Be2TeSe (P-4m2); HSE06@PBE; calculated smallest direct gap: 2.612 eV